Computed values

## MnTi2SbO8 (space group Cmmm)
r²SCAN+U shifted to the HSE06 gap results
calculated E_onset − Eg: 0.20 eV
direct absorption edge (α = 10 μm⁻¹): 3.70 eV
589 nm absorption coefficient due to k-conserving transitions: 0.00 per μm
ideal PCE at 0.5 μm absorber thickness (direct transitions only): 3.6 %

## Ca5Mg2Zn (space group Pbam)
r2SCAN results
ρλ along the worst axis: 24.5 ×10⁻¹⁶ Ω m²